Simulation summary

* cadmium aluminum oxide CdAl₂O₄ (space group R3m): DFT (LDA) mean electronic relative permittivity 3.744, long-wavelength refractive index (mean over directions) 1.935, birefringence (extraordinary less ordinary index) 0.037
* Ba2ScTaO6 (space group P4/mmm), -1.5% uniaxial strain along [001], other dimensions held: DFT-PBEsol (remark: doubtful) mean electronic relative permittivity 5.189, long-wavelength refractive index (mean over directions) 2.278
* Cs2UO2I4 (space group C2/m): PBEsol+U mean electronic relative permittivity 3.571, long-wavelength refractive index (mean over directions) 1.890
* sodium thallium indium chloride NaTlIn₂Cl₄ (space group P2/m): DFT-PBEsol mean electronic relative permittivity 4.798, long-wavelength refractive index (mean over directions) 2.190
* YCdAsO (space group P4/nmm): DFT-PBEsol (remark: doubtful) mean electronic relative permittivity 11.89, long-wavelength refractive index (mean over directions) 3.449
* rhombohedral KNbO₃, +2% biaxial strain in the (10-10) plane, other dimensions held: DFT (LDA) mean electronic relative permittivity 5.189, long-wavelength refractive index (mean over directions) 2.278; vs lab value: unstrained KNbO3 (Amm2): electronic permittivity = 4.69, refractive index = 2.3
* AgInSiSe₄ (space group I4̄): DFT-PBEsol (remark: doubtful) mean electronic relative permittivity 8.699, long-wavelength refractive index (mean over directions) 2.950
* rubidium thallium chloride Rb₂TlCl₅ (space group I4mm): AM05 mean electronic relative permittivity 2.710, onset of strong absorption (10 per μm) 2.889 eV, reflectance at 589 nm 9.987 %, refractive index at 589 nm 1.924, extinction coefficient at 589 nm 0.000, refractive index at 193 nm 1.961
* CaCdPH (space group P63mc): AK13 mean electronic relative permittivity 6.538, long-wavelength refractive index (mean over directions) 2.557, birefringence (extraordinary less ordinary index) -0.261
* Na2Nb2Se3S (space group P3m1): DFT-PBEsol (remark: doubtful) mean electronic relative permittivity 11.95, long-wavelength refractive index (mean over directions) 3.456
* ZnSiO₃ (space group Ibam), +2% uniaxial strain along [001]: AM05 mean electronic relative permittivity 2.686, long-wavelength refractive index (mean over directions) 1.639; vs lab value: unstrained ZnSiO3 (amorphous): refractive index = 1.65 (at 589 nm)
* Ca2HgO3 (space group Immm): BLYP (remark: doubtful) mean electronic relative permittivity 6.256, long-wavelength refractive index (mean over directions) 2.501
* cesium sodium ytterbium iodide Cs₂NaYbI₆ (space group Fm3̄m): DFT-PBEsol mean electronic relative permittivity 3.716, long-wavelength refractive index (mean over directions) 1.928, birefringence (extraordinary less ordinary index) 0.000
* BaSeCl (space group Immm): HLE16 mean electronic relative permittivity 3.068, long-wavelength refractive index (mean over directions) 1.752
* half-Heusler HfNiSn: DFT-PBEsol (remark: doubtful) mean electronic relative permittivity 20.62, long-wavelength refractive index (mean over directions) 4.541
* MgZnSSe (space group Pm): N12 mean electronic relative permittivity 5.126, long-wavelength refractive index (mean over directions) 2.264
* anti-CdCl2-type Cs₂O, -1.5% biaxial strain in the (0001) plane: DFT (LDA) mean electronic relative permittivity 4.830, long-wavelength refractive index (mean over directions) 2.198, lowest optical phonon at the zone centre (negative if imaginary) 54.81 cm⁻¹
* Cs₂UO₂Cl₄ (space group C2/m), +4.5% biaxial strain in the (010) plane: HLE16 mean electronic relative permittivity 2.514, long-wavelength refractive index (mean over directions) 1.585; vs lab value: unstrained Cs2UO2Cl4 (C2/m): refractive index = 1.687 (at 589 nm, greatest principal value)
* C8H7SbO2 (space group P21): DFT (r2SCAN) mean electronic relative permittivity 3.239, long-wavelength refractive index (mean over directions) 1.800
* Na₂H₄ScO₄Cl (space group P4/nmm), on the lattice of Na2H4AlO4Cl: EV93 mean electronic relative permittivity 2.511, long-wavelength refractive index (mean over directions) 1.585, birefringence (extraordinary less ordinary index) -0.026
* cesium potassium silver arsenide Cs₃KAg₂As₂ (space group Pm): DFT-PBEsol (remark: doubtful) mean electronic relative permittivity 7.298, long-wavelength refractive index (mean over directions) 2.701
* MgZn3SeTe3 (space group P3m1): AK13 mean electronic relative permittivity 5.908, long-wavelength refractive index (mean over directions) 2.431
* rubidium ytterbium bromide RbYbBr₃ (space group Pm3̄m): DFT-PBEsol mean electronic relative permittivity 3.080, long-wavelength refractive index (mean over directions) 1.755, birefringence (extraordinary less ordinary index) 0.000
* calcium indium iodide CaIn₂I₄ (space group C2/m): EV93 mean electronic relative permittivity 5.268, long-wavelength refractive index (mean over directions) 2.295